First-principles data

TaTiC2 (Pmmn, orthorhombic), Hf at the Ti position (Hf_Ti), 1 of 8 replaced
functional: r2SCAN+SOC
electronic density of states near the Fermi level (within about 0.4 eV): 0.283 states/eV per atom